When hexagonal Ge2Sb2Te5 is calculated with r²SCAN+D4, the ρ is 6.17 g/cc, the formation energy with respect to competing phases is 30 meV per atom and the electronic DOS g(EF) is 0.05 per eV per atom. Measurements on it find a density of 6.35 g/cm³ (trigonal, single crystal, X-ray density). We ran r²SCAN+rVV10 on a neutral F monovacancy in magnesium mercury fluoride Mg2HgF6 (P-31m) (at the F-rich extreme) and found that its formation energy is 4.86 eV. When the (02-21) surface plane of sodium gold sulfide NaAu31S16 (R-3m) is calculated with r2SCAN meta-GGA, the surface formation energy is 0.50 J m-2. We ran G0W0@r²SCAN on the lead tin telluride PbSn4Te5 (R-3m) and found that its calculated Eg (G0W0) is 0.36 eV. When the dysprosium sulfide Dy11S16 (P21212) is calculated with r2SCAN meta-GGA, the V/N is 21.3 Å³ per atom. When a dilute Rh solute in tungsten rhodium boride W15RhB16 (C2) is calculated with r2SCAN meta-GGA, the solution energy E_sol of the solute is 0.26 eV, the dopant ΔH_sol at saturation is 0.76 eV, the solute misfit volume ΔV is -0.3 Å^3 and the binding energy of the impurity-vacancy pair is 0.13 eV. When the (2-1-12) surface plane of titanium vanadium germanide Ti4VGe3 (P-31m) is calculated with r2SCAN meta-GGA, the work function is 4.05 eV. We ran r2SCAN meta-GGA on the (40-1) surface plane of H2 N1 V8 (C2/m) and found that its work function is 3.76 eV.